At the HSE06 ΔSCF on r²SCAN+rVV10 geometries level, a surface Ga atom (bonded to 3 N, and to Cl of the adsorbate; level with the adsorbate-free surface's top heavy atom) beside reacted MoO2Cl2 (split into ClMoO2 (on Ga and N) and Cl (on Ga)) on bare GaN (10$\bar{1}$0) substrate (surface coverage 1.01 nm⁻²) (remark: its lab check passed, but had no case like this; other products may be lower) shows a ΔBE(Ga 2p3/2) vs. the substrate peak of 1.00 eV.